DFT results

ordered Cd₀.₆Zn₀.₄Te₀.₂Se₀.₈ (space group Imm2, #44) by r2SCAN+rVV10 => root-mean-square displacement of Cd along one axis at 298 K 0.149 Å, root-mean-square displacement of Zn along one axis at 298 K 0.126 Å, root-mean-square displacement of Te along one axis at 298 K 0.138 Å, root-mean-square displacement of Se along one axis at 298 K 0.118 Å
AgGeF₆ (space group P1̄, #2) by r2SCAN => root-mean-square displacement of Ag along one axis at 298 K 0.112 Å, root-mean-square displacement of Ge along one axis at 298 K 0.102 Å, root-mean-square displacement of F along one axis at 298 K 0.138 Å
Zn2Si2SbAs3 (space group C2) by r2SCAN => root-mean-square displacement of Zn along one axis at 298 K 0.105 Å, root-mean-square displacement of Si along one axis at 298 K 0.085 Å, root-mean-square displacement of Sb along one axis at 298 K 0.087 Å, root-mean-square displacement of As along one axis at 298 K 0.086 Å
BaAg₂SiSeS₃ (space group P1, #1) by r2SCAN => root-mean-square displacement of Ag along one axis at 298 K 0.178 Å, root-mean-square displacement of Ba along one axis at 298 K 0.118 Å, root-mean-square displacement of Si along one axis at 298 K 0.098 Å, root-mean-square displacement of Se along one axis at 298 K 0.111 Å, root-mean-square displacement of S along one axis at 298 K 0.114 Å
Cr₂VS₄ (chromium vanadium sulfide) (space group Cm, #8) by r2SCAN => root-mean-square displacement of Cr along one axis at 298 K 0.073 Å, root-mean-square displacement of V along one axis at 298 K 0.076 Å, root-mean-square displacement of S along one axis at 298 K 0.074 Å
Cu2HgSiTe3Se (space group Cm) by r2SCAN+rVV10 => root-mean-square displacement of Cu along one axis at 298 K 0.134 Å, root-mean-square displacement of Hg along one axis at 298 K 0.154 Å, root-mean-square displacement of Si along one axis at 298 K 0.099 Å, root-mean-square displacement of Te along one axis at 298 K 0.107 Å, root-mean-square displacement of Se along one axis at 298 K 0.108 Å
NH4VO(PO4)·H2O (space group P21) by r2SCAN+U+rVV10 => root-mean-square displacement of N along one axis at 298 K 0.134 Å, root-mean-square displacement of H along one axis at 298 K 0.195 Å, root-mean-square displacement of V along one axis at 298 K 0.101 Å, root-mean-square displacement of P along one axis at 298 K 0.101 Å, root-mean-square displacement of O along one axis at 298 K 0.125 Å
SiTe₂ (space group I4̄2d, #122) by r2SCAN+rVV10 => root-mean-square displacement of Si along one axis at 298 K 0.114 Å, root-mean-square displacement of Te along one axis at 298 K 0.127 Å
FeP₃O₁₁ (space group C2/c, #15) by r2SCAN+U => root-mean-square displacement of Fe along one axis at 298 K 0.092 Å, root-mean-square displacement of P along one axis at 298 K 0.093 Å, root-mean-square displacement of O along one axis at 298 K 0.121 Å
Fe(SeO₄)F (space group C2/c, #15) by r2SCAN+U => root-mean-square displacement of Fe along one axis at 298 K 0.081 Å, root-mean-square displacement of Se along one axis at 298 K 0.077 Å, root-mean-square displacement of O along one axis at 298 K 0.112 Å, root-mean-square displacement of F along one axis at 298 K 0.114 Å
Sr₂AlSbTe₅ (space group Cmc2₁, #36) by r2SCAN+rVV10 => root-mean-square displacement of Sr along one axis at 298 K 0.130 Å, root-mean-square displacement of Al along one axis at 298 K 0.113 Å, root-mean-square displacement of Sb along one axis at 298 K 0.115 Å, root-mean-square displacement of Te along one axis at 298 K 0.114 Å
BaCrAsO₆ (space group P312, #149) by r2SCAN+U => root-mean-square displacement of Ba along one axis at 298 K 0.095 Å, root-mean-square displacement of Cr along one axis at 298 K 0.073 Å, root-mean-square displacement of As along one axis at 298 K 0.072 Å, root-mean-square displacement of O along one axis at 298 K 0.091 Å
Tl3AsSe3 (space group R3m) by r2SCAN+rVV10 => root-mean-square displacement of Tl along one axis at 298 K 0.196 Å, root-mean-square displacement of As along one axis at 298 K 0.142 Å, root-mean-square displacement of Se along one axis at 298 K 0.174 Å
PbAlIO₆ (space group P312, #149) by r2SCAN => root-mean-square displacement of Pb along one axis at 298 K 0.096 Å, root-mean-square displacement of Al along one axis at 298 K 0.072 Å, root-mean-square displacement of I along one axis at 298 K 0.061 Å, root-mean-square displacement of O along one axis at 298 K 0.085 Å
Mg₃Te₂Se (space group Cc, #9) by r2SCAN+rVV10 => root-mean-square displacement of Mg along one axis at 298 K 0.134 Å, root-mean-square displacement of Te along one axis at 298 K 0.125 Å, root-mean-square displacement of Se along one axis at 298 K 0.120 Å
Mg₃Ga₂Se₆ (magnesium gallium selenide) (space group R3, #146) by r2SCAN+rVV10 => root-mean-square displacement of Mg along one axis at 298 K 0.126 Å, root-mean-square displacement of Ga along one axis at 298 K 0.113 Å, root-mean-square displacement of Se along one axis at 298 K 0.117 Å